DFT results

Al2Sc2YN5 (I4mm, #107) by DFT (PBEsol) → reciprocal of the direction-averaged inverse hole effective mass 0.410 mₑ
Sn3ZrS8, 2D form, +2.4% equibiaxial in-plane strain by DFT (PBEsol) → reciprocal of the direction-averaged inverse hole effective mass 0.383 mₑ, E(ε) − E(0) 11.16 meV/atom, mean normal membrane stress (tension positive) 1.865 N/m
berlinite aluminum phosphate (P3221, #154), at p = 20 GPa by DFT (r2SCAN) → reciprocal of the direction-averaged inverse hole effective mass 3.106 mₑ
ilmenite-type NiMnO3 (R-3, #148), ε_biax = -0.8% in the (11-20) plane by PBE+U (remark: doubtful) → reciprocal of the direction-averaged inverse hole effective mass 1.384 mₑ
InSb3STe2Se3 (Cm, #8) by r²SCAN+D3(BJ) (remark: doubtful: the gap is so narrow that the bands may be inverted) → reciprocal of the direction-averaged inverse hole effective mass 0.434 mₑ
Ba5P4 (Pnma, #62), uniaxial [001] strain of -0.8% by DFT (PBEsol) → reciprocal of the direction-averaged inverse hole effective mass 0.644 mₑ, E(ε) − E(0) 0.377 meV/atom, axial stress under uniaxial loading (tensile positive) -0.462 GPa
Zr2SrBaO6 (Pmm2, #25) by DFT (LDA) (remark: doubtful) → reciprocal of the direction-averaged inverse hole effective mass 1.281 mₑ
wurtzite ZnSe (P63mc), -0.75% biaxial strain in the (0001) plane by DFT (PBE) → reciprocal of the direction-averaged inverse hole effective mass 0.268 mₑ, E(ε) − E(0) 0.847 meV/atom, mean in-plane normal stress in the tension-positive convention -0.716 GPa; vs observed: unstrained ZnSe (zincblende, F-43m): hole mass 0.6 m_e (300 K)
AlSc3LuN5 (R3m, #160) by DFT (PBE) (remark: doubtful: the gap is so narrow that the bands may be inverted) → reciprocal of the direction-averaged inverse hole effective mass 0.390 mₑ
Al2Y2BN5 (R3m, #160) by DFT (PBE) → reciprocal of the direction-averaged inverse hole effective mass 5.046 mₑ
HfSi3O8 (P-4m2, #115) by DFT (r2SCAN) (remark: doubtful) → reciprocal of the direction-averaged inverse hole effective mass 1.747 mₑ
GeSc2Se2Te2 (Imm2, #44) by DFT (PBEsol) (remark: doubtful: the gap is so narrow that the bands may be inverted) → reciprocal of the direction-averaged inverse hole effective mass 0.247 mₑ
ordered In0.5Al1.5O3 (R3, #146), (0001) plane strained biaxially by +2.4%, remaining dimensions unchanged by DFT (PBE) (remark: doubtful) → reciprocal of the direction-averaged inverse hole effective mass 2.857 mₑ
lithium niobite (LiNbO2) by optB88-vdW → reciprocal of the direction-averaged inverse hole effective mass 0.659 mₑ
W2Se3Te (Imm2), -1.5% biaxial strain in the (010) plane by PBE+D3(BJ) (remark: doubtful) → reciprocal of the direction-averaged inverse hole effective mass 0.722 mₑ
PbSn3O4 (Cm), at 2 GPa by GLLB-SC (remark: doubtful) → reciprocal of the direction-averaged inverse hole effective mass 1.778 mₑ
TiZrBa2O6 (P4/mmm, #123), uniaxial [001] strain of +3%, laterally clamped by DFT (PBEsol) (remark: doubtful) → reciprocal of the direction-averaged inverse hole effective mass 1.451 mₑ
Al4PAs3 (Amm2) by DFT (PBEsol) → reciprocal of the direction-averaged inverse hole effective mass 0.256 mₑ, isotropic shear modulus μ (Hill approximation) 40.97 GPa, Young's modulus (Voigt–Reuss–Hill average) 104.2 GPa
Pb4SSe2Te (P3m1, #156) by DFT (r2SCAN) → reciprocal of the direction-averaged inverse hole effective mass 0.504 mₑ
TiSi2N4 (R3m, #160) by GFN1-xTB (tight binding) → reciprocal of the direction-averaged inverse hole effective mass 1.140 mₑ
BaSnO2 (P4mm) by DFT (LDA) (remark: doubtful) → reciprocal of the direction-averaged inverse hole effective mass 0.778 mₑ
ordered Si0.25Ge0.75O2 (C2, #5) by DFT (PBEsol) → reciprocal of the direction-averaged inverse hole effective mass 2.748 mₑ
ordered W0.25Mo0.75S2 (P-6m2, #187) by DFT (LDA) → reciprocal of the direction-averaged inverse hole effective mass 0.730 mₑ
BiSbTe3, 2D form by DFT (PBEsol) → reciprocal of the direction-averaged inverse hole effective mass 0.474 mₑ